Simulation summary

At the DFT-r2SCAN level, a Zn atom (bonded to 5 O; to 4 O without the defect; 3.49 Å from the defect) at an O vacancy holding one H (charge -1; as H on metal; the missing O was bonded to 1 In and 2 Ga; nearest metals Ga at 1.7 Å, Ga at 1.8 Å, In at 2.5 Å, Ga at 3.4 Å and Zn at 3.4 Å) in amorphous InGaZnO4 (cooled at 270 K/ps) (remark: such values missed their lab check; a learned potential made the glass; metals trap two of the electrons, and in HSE06 such forms are almost never as stable as charge +1; includes a lasting rearrangement of the glass) shows a quadrupole coupling C_Q of ⁶⁷Zn of 19.8 MHz and a field-gradient asymmetry η of 0.25.